Sr5Ti4O13 in the Ruddlesden-Popper structure with lanthanum and sodium dopants on strontium sites (2 La and 2 Na in 2 formula units), lowest-energy configuration found, zero stress, space group P1 by HSE06 on r2SCAN+rVV10 geometries (remark: not checked against measurements; its symmetry isn't settled) → computed band gap Eg 3.56 eV
monoclinic gallium sesquioxide, substitutional Fe impurity at the Ga site complexed with a substitutional Sn impurity at the Ga site, +1 charge state, spin-5/2, at Ga sites with 6 and 6 O neighbors at average distances of 2.00 and 2.00 Å respectively, near-C1 symmetry by r2SCAN on HSE06 geometries → spin population summed over all Fe atoms 4.19 electrons, spin population summed over all Ga atoms 0.04 electrons, spin population summed over all O atoms 0.77 electrons, spin population summed over all Sn atoms 0.00 electrons
LaF3 surface with (0001) orientation, ligand transfer F* + Al(CH3)2(OCH3) → OCH3* + AlF(CH3)2, which hands OCH3 to a top La atom (originally bonded to 9 F), 1.33 nm² surface cell by r2SCAN+rVV10 (remark: not checked against measurements) → E_ads before reaction (negative = bound) -2.30 eV
A-lanthanum sesquioxide, substitutional Sr impurity at the La site complexed with an O vacancy, charge 0, spin 1/2, on the O site with 6 La at a mean 2.73 Å, about Cs symmetry, nucleus: O with 4 La at 2.30 to 2.45 Å, 2.3 Å from the atom with the most spin by HSE06 → Np↑ − Np↓ in the atom's PAW sphere 0.003 electrons
cubic AlSc (Pm-3m, No. 221), free-standing 0.58 nm diameter [111] nanowire, 8 atoms per unit cell, composition Al4Sc4 by PBEsol on rescaled r2SCAN geometries (remark: partly reconstructed from the ideal cut) → maximum atomic magnetic moment 0.50 Bohr magnetons, minimum atomic magnetic moment m_min (negative when opposite to the largest moment) 0.00 Bohr magnetons, net magnetic moment per 8-atom cell (sum of atomic moments) 1.60 Bohr magnetons
homogeneous gas-phase protolytic reaction between TaBr3I2 and HI producing TaBr2I3 and HBr by transition-state theory with Eckart tunneling on PW6B95-D3(BJ)//ωB97X-D3(BJ) (remark: the same calculation in ωB97M-V missed its lab check on rates) → log10 k at 100 °C (high-pressure limit, k in cm³ molecule⁻¹ s⁻¹) -16.3, log10 k at 200 °C (high-pressure limit, k in cm³ molecule⁻¹ s⁻¹) -15.8, log10 k at 300 °C (high-pressure limit, k in cm³ molecule⁻¹ s⁻¹) -15.4, log10 k at 400 °C (high-pressure limit, k in cm³ molecule⁻¹ s⁻¹) -15.1
orthorhombic hafnium(IV) oxide (Pca21, No. 29), substitutional Ta impurity at the Hf site complexed with interstitial H, lowest-energy structure taken separately for each charge by HSE06 (remark: not checked against measurements) → charge-state transition level (−1/0) referenced to the VBM 4.83 eV, dε(0/-1)/dP, referenced to the VBM 22 meV/GPa, shift per unit pressure of the (0/-1) trap depth measured from the conduction band edge, EC − ET -13 meV/GPa
In replacing Si near the interface of an amorphous SiO2 layer on amorphous InGaZnO4, interface 2, depth 0.9 Å into a-SiO2, 4 oxygen neighbors by HSE06 (remark: one site in one model; includes a wider rearrangement of the stack; involves a charge at which the stack's own anions bond to each other; not converged with the cell's size; this method missed its lab check) → thermodynamic transition level ε(+1/0) relative to the valence band maximum of amorphous InGaZnO4 0.07 eV, EC − Et (+1/0, a-InGaZnO4) 2.55 eV, thermodynamic transition level ε(+1/0) relative to the valence band maximum of amorphous SiO2 1.17 eV, EC − Et (+1/0, a-SiO2) 6.30 eV
HCHO adsorbed on the (110) face of molybdenum with an existing adlayer of 2.3 EtCp/nm², surface cell area 1.75 nm² by optB88-vdW//rev-vdW-DF2 (remark: the same calculation in rev-vdW-DF2 missed its lab check on clean surfaces; the clean surface's cell may differ in width) → ΔE_ads relative to the clean surface (positive = weaker adsorption) 0.02 eV
a-InGaZnO (In:Ga:Zn = 1:3:6), O atom (bonded to 2 In and 1 Ga; 2.74 Å from the defect) at an O vacancy holding two H (charge 0; as two H on metals; the missing O was bonded to 2 Ga and 1 Zn; nearest metals Ga at 1.8 Å, Ga at 1.9 Å, Zn at 2.5 Å, Ga at 2.6 Å and Zn at 3.2 Å) by LAK on r2SCAN geometries (remark: such values missed their lab check; a learned potential made the glass) → ¹⁷O quadrupole coupling constant (C_Q) 3.68 MHz
C (Fd-3m), Be on C's site next to O on C's site, charge -1, spin 1/2, about Cs symmetry, nucleus: Be with 1 O at 1.62 Å and 3 C at 1.64 to 1.65 Å, part of the defect, 2.75 Å from the atom with the most spin by r2SCAN on HSE06 geometries → ⁹Be isotropic hyperfine interaction constant a -0.22 MHz, ⁹Be anisotropic hyperfine parameter b (A∥ = a + 2b) -0.51 MHz, beryllium-9 nuclear quadrupole coupling constant (NQCC) 1.69 MHz, spin-up minus spin-down electron count in the atom's Voronoi cell 0.002 electrons
a-InGaZnO (In:Ga:Zn = 4:1:1), hydroxyl's O at interstitial H (charge -1; with two electrons trapped on metals) by LAK ΔSCF on r2SCAN geometries (remark: a learned potential made the glass; without the cell's charged background, about 0.2 eV higher per unit of positive charge; some sites may ionize in a larger cell; some sites aren't minima in HSE06; most sites include a lasting rearrangement of the glass; most sites are probably less stable than at charge +1) → site-averaged O 1s CLS (30 sites, site BE minus mean O BE in the defect-free film) 1.33 eV, minimum ΔEB(O 1s) over 30 sites, referenced to the mean for O in the defect-free film 0.53 eV, ΔBE(O 1s) relative to the O mean in the defect-free film (max of 30 sites) 2.91 eV, O 1s XPS binding-energy shift from the element's average in the defect-free film (mean over the 7 sites 2-fold coordinated by In) 1.06 eV, mean O 1s binding-energy shift of the 7 sites coordinated by 2 In and 1 Zn, referenced to the mean for O in the defect-free film 1.29 eV, O 1s XPS binding-energy shift from the element's average in the defect-free film (mean over the 7 sites 3-fold coordinated by In) 1.39 eV
subsurface interstitial S under the Si-terminated C49-TiSi2(021) surface, axes a < c < b, 1.2 S atoms/nm², most stable site 2.37 to 4.73 Å deep by r2SCAN+rVV10 on rescaled rev-vdW-DF2 geometries (remark: the same calculation in rev-vdW-DF2 missed its lab check on pure metals; the real surface would probably be partly covered by its own adatoms; metastable, as a structure with a displaced host atom lies over 1 eV lower) → sulfur absorption energy from H2S gas with release of H2 gas (positive = endothermic) 4.96 eV, E_rel with respect to S_ads 6.89 eV
monoclinic zirconium(IV) oxide (P21/c, No. 14), substitutional Pd impurity at the Zr site, overall spin moment 1 μB when the defect charge is -1, 0 μB when it is -2, metastable arrangement when it is -2 by DD-r2SCAN (remark: a lower electronic state was found; the host also self-traps holes; such barriers missed their lab check, and real ones can be far lower) → classical hole capture barrier at charge -2 from the configuration coordinate diagram 1.85 eV, ΔEb for h⁺ capture (Marcus), initial charge state -2 1.51 eV
sinoite (disilicon dinitride oxide), substitutional Fe impurity at the Si site, spin state with total moment 3 μB for defect charge +1 and 4 μB for defect charge 0 by r2SCAN (remark: the spin is unsure; such values missed their lab check) → energy of the effective phonon mode at charge +1, 1D configuration coordinate for the +1/0 transition 47 meV, lattice relaxation energy in charge state 0, starting from the relaxed structure of charge state +1 0.72 eV, S (q = 0, from the q = +1 geometry) 11, energy of the effective phonon mode at charge 0, 1D configuration coordinate for the +1/0 transition 53 meV, emission bandwidth at 0 K for electron capture by a center of charge +1 0.58 eV
cubic trinickel aluminide (Pm-3m, No. 221), interstitial Br, HBr and H2 partial pressures of 1 bar each, compound formation neglected by PBEsol on rescaled r2SCAN geometries (remark: not checked against measurements; run without spin, though r2SCAN would give the crystal moments; the small cell strains the interstitial, raising its energy) → log₁₀ solubility of Br (Br/host atomic ratio) at 100 °C -81.5, log₁₀ solubility of Br (Br/host atomic ratio) at 400 °C -47.6, log₁₀ solubility of Br (Br/host atomic ratio) at 800 °C -31.8